RuAl2 (Fddd), -1% isotropic strain within the (100) plane by DFT (LDA) -> atomic volume 13 Å3/atom